amorphous In-Ga oxide (In:Ga = 1:1), In atom (bonded to 5 O; to 6 O without the defect; 2.63 Å from the defect) at an O vacancy (charge 0; the missing O was bonded to 3 In and 1 Ga; nearest metals Ga at 1.6 Å, In at 2.1 Å, In at 2.3 Å, In at 2.6 Å and In at 3.2 Å) by DFT-r2SCAN (remark: such values missed their lab check, which had only other elements; a learned potential made the glass) -> ¹¹⁵In NQCC (C_Q) 227 MHz, quadrupolar asymmetry 0.80